Computed values

DFT (r2SCAN) gives CaB4 in P4/mbm a nearest-neighbour B–B distance of 1.69 Å and a shortest Ca–B bond length of 2.74 Å.
DFT (r2SCAN) gives ScTiRu2 in P4/mmm, No. 123 a shortest Sc–Ru bond length of 2.71 Å and a shortest Ti–Ru bond length of 2.71 Å.